Simulation summary

Compound, Method, Remark, Thermodynamic threshold (T = 0 K) [eV]
gas-phase dissociative ionization e⁻ + GeH2(OMe2) → GeH2⁺ (as loosely held pieces) + Me2O + 2 e⁻, B2GP-PLYP-D3(BJ)//ωB97X-D3(BJ), not checked against measurements, 9.48
gas-phase dissociative electron attachment e⁻ + Si(vinyl)Cl → SiCl + C2H3⁻, PBE0-D3(BJ)//ωB97X-D3(BJ), not checked against measurements, 2.98